Crystal & Space group & System & Method & Remark & Result \\
\hline
Mg2TaN3 & Cmc21 & (100) surface, 5.1 Å film & rev-vdW-DF2 & doubtful: it includes the strain energy of another functional's geometry & surface energy σ 1.46 J/m2 \\
La2NiPtO6 & C2/m & neutral antisite Pt on the La sublattice, 30-site supercell & r²SCAN+rVV10 & not the ground state & largest atomic spin magnetic moment 1.634 Bohr magnetons \\
IrPt8 & I4/mmm & (110) slab, thickness t = 5.9 Å & MACE-MPA-0 (machine-learned potential) & - & surface energy σ 1.89 J/m2 \\
Pt3Al & Pm-3m & (311) surface, 4.7 Å film & HISS & - & WF 5.29 eV \\
CaScAu4 & - & (110) film, about 10 Å thick & PBEsol & - & WF 3.72 eV \\
zinc metasilicate (ZnSiO3) & Ibam & Fe-on-Si substitution, 1-in-8 replacement & HSE06 & - & computed largest energy gap near the Fermi level 2.056 eV; computed gap between the highest occupied and lowest unoccupied levels 1.958 eV; total magnetic moment per cell 4 Bohr magnetons; largest atomic spin magnetic moment 3.310 Bohr magnetons \\
Hf2Zr5TaON7 & P1 & intermediate pair configuration & PBEsol & - & D(E) averaged from about 0.4 eV below to about 0.4 eV above E_F 0.310 states/eV per atom \\
BaAuAgGe2 & I-4m2 & - & r²SCAN & - & enthalpy of formation -0.45 eV atom⁻¹ \\
SrTa2O6 & C2/m & (010) surface, 7.7 Å film & HSEsol & - & VBM depth below vacuum 7.47 eV \\
SrPdPt2O6 & Cmmm & - & r²SCAN & - & cell parameter a 7.347 Å; lattice constant b 10.41 Å; c-axis lattice parameter 3.218 Å \\
SrAg2Te2 & I4/mmm & (100) surface, 4.2 Å film & LDA & - & electron affinity (EA) 3.69 eV \\
Nb4B7C & P-6m2 & - & r²SCAN & doubtful: the cell and its end members may not have kept one structure & excess enthalpy over a mechanical mixture of P63/mmc NbB2 and P63/mmc NbC2 -0.092 meV atom⁻¹ \\
Y3Sc5S8 & R-3m & - & r²SCAN & - & D(E) averaged from about 0.4 eV below to about 0.4 eV above E_F 0.507 states/eV per atom \\
Tl2RuCl2Br4 & C2/m & (001) slab, thickness t = 11.7 Å & PBEsol & - & surface energy σ 0.09 J/m2 \\
YbPt5 & P6/mmm & - & LAK & - & D(E) averaged from about 0.4 eV below to about 0.4 eV above E_F 0.587 states/eV per atom \\
RuAl2 & I4/mmm & Be-on-Al substitution, 1-in-18 replacement & r²SCAN+rVV10 & - & substitution energy 0.88 eV \\
ZrCu9In2 & R-3m & neutral antisite In on the Cu sublattice (site 3 of 3), 36-site supercell, all Δμ = 0 relative to the elemental phases & HSE06 & doubtful: it includes the strain energy of another functional's geometry & E_form 0.45 eV \\
ZrTiNbN3 & C2/c & (010) slab, thickness t = 14.0 Å & r²SCAN+D3(BJ)+SOC & - & D(E) averaged from about 0.2 eV below to about 0.2 eV above E_F 0.399 states/eV per atom \\
WSeO6 & R-3 & - & r²SCAN & - & harmonic mean of the directional hole effective masses 2.265 m0; excess enthalpy over a mechanical mixture of R-3c WO3 and R-3c SeO3 -10.54 meV atom⁻¹ \\
Ti2Ga & Cmcm & (001) slab, thickness t = 6.8 Å & r²SCAN & - & surface energy σ 1.97 J/m2 \\
Ga2Al2P3As & P1 & neutral antisite Ga on the P sublattice (site 6 of 6), 32-site supercell, all Δμ = 0 relative to the elemental phases & LAK & doubtful: it includes the strain energy of another functional's geometry & E_form 4.06 eV \\
Pt3Zn2 & P4/mmm & - & PBEsol & - & enthalpy of formation -0.45 eV atom⁻¹ \\
IrCo & I41/amd & (001) surface, 7.4 Å film & r²SCAN & - & D(E) averaged from about 0.2 eV below to about 0.2 eV above E_F 0.986 states/eV per atom; spin polarisation near the Fermi level -10.19 %; largest atomic spin magnetic moment 2.024 Bohr magnetons \\
Sc5MoN6 & C2/m & (010) surface, 4.7 Å film & r²SCAN & - & D(E) averaged from about 0.2 eV below to about 0.2 eV above E_F 0.500 states/eV per atom \\